Simulation summary

With r2SCAN+rVV10, we obtain for a surface Mo atom (bonded to 2 O and 10 Mo, and to Cl of the adsorbate; 1.1 Å below the adsorbate-free surface's top heavy atom; one of 2 alike) beside reacted WCl5 (split into Cl4W (on Mo and O) and Cl (on Mo)) on O-covered Mo(110) (0.50 ML, threefold sites, 2×1) (adsorbed at an areal density of 0.89/nm²) (remark: other products may be lower) a smallest bonded Mo–O distance of 2.03 angstrom, a distance from Mo to its farthest bonded O neighbor of 2.08 angstrom, a lower end of the Mo–Mo bond-length range of 2.59 angstrom, a longest Mo–Mo bond of 3.19 angstrom and a surface–adsorbate Mo–Cl bond length of 2.74 angstrom.